monoclinic aluminium telluride [P21/c]; r2SCAN+rVV10; E_exfol: 13.8 meV Å⁻²; per-atom exfoliation energy: 64 meV/atom; ionization potential of the 2D sheet: 5.19 eV
olivine-type Mg2Se4Si, cobalt incorporated on the magnesium sublattice (CoMg), site 4a: 0 0 0; r2SCAN with HSE06 band edges; ZPL (h⁺ capture at q = -1): 2.13 eV; relaxation energy for hole capture in charge state -1: 0.22 eV; luminescence band maximum for radiative capture of a hole by the defect with charge -1: 1.91 eV; full width at half maximum of the emission band at 300 K for hole capture at charge -1: 0.25 eV